Formula & Symmetry & Case & Method & Result & expt. \\
\hline
TiNb₂ & P-3m1 & - & DFT-r2SCAN & phonon-limited resistivity at 300 K along the best direction in r2SCAN 38.98 μΩ cm; ratio of the highest to the lowest resistivity by direction in r2SCAN 1.68; phonon-limited resistivity at 77 K by Ziman's formula in r2SCAN 8.96 μΩ cm; rise of the phonon-limited resistivity with temperature at 300 K in r2SCAN 0.357 % per K; Drude lifetime of the electrons at 300 K in r2SCAN 3.3 fs; plasma energy in r2SCAN 5.27 eV & - \\
TiSn7O16 & Immm & (100) surface & DFT-r2SCAN & surface energy 1.25 J/m² & - \\
Cu₃Sn₂Ge₃P₆ & I-43m & temperature: 600, bands: hse06, carriers: electrons, doping: 19 & perturbation theory (r²SCAN) & electronic permittivity, as AMSET was given it 24.3 & - \\
Al₂WO₆ & P4₂/mnm & temperature: 300 & Boltzmann equation in r²SCAN+U & mean lattice thermal conductivity in r2SCAN+U at 300 K 15.3 W/(m K); lattice thermal conductivity in its worst direction at 300 K by the Boltzmann equation in r2SCAN+U 14.38 W/(m K); ratio of the best direction's lattice thermal conductivity to the worst's at 300 K by the Boltzmann equation in r2SCAN+U 1.10; mean width of the phonons, as a share of their frequency, at 300 K by the Boltzmann equation in r2SCAN+U 1.30 %; share of the lattice thermal conductivity that is tunnelling between modes at 300 K by the Boltzmann equation in r2SCAN+U 4.00 % & - \\
ordered CoFe₂Te₀.₅Se₂.₅ & Pm & element: Fe & r²SCAN, contact part & contact hyperfine field at Fe 18.2 T & - \\
NbSiB & Cmcm & - & DFT-PBEsol & calculated band gap 0.00 eV & - \\
vanadium pentoxide & C2/m & temperature: 300 & r²SCAN+U+rVV10 & lattice thermal conductivity along c at 300 K by the Boltzmann equation in r2SCAN+U 1.34 W/(m K) & V2O5 (Pmmn): thermal conductivity 4.4 W/(m K) (298 K) \\
Sc₂NF₂ & P-3m1 & - & r²SCAN, from the optical spectrum & plasma energy of the free electrons 3.97 eV & - \\